Computed values

crystal & space group & system & method & remark & result \\
\hline
Fe$_{2}$PCl & - & Si$_{P}$ defect in a sheet, x_Si = 11.1% & LDA & - & N(E) within ~0.4 eV of E$_{F}$ 0.880 states/eV per atom; spin polarization ratio near the Fermi energy -15.98 % \\
TiMoS$_{2}$Se$_{2}$ & P3m1 & I$_{Se}$ defect (site 1 of 4), 1/12 substitution & LDA & doubtful & N(E) within ~0.4 eV of E$_{F}$ 0.338 states/eV per atom \\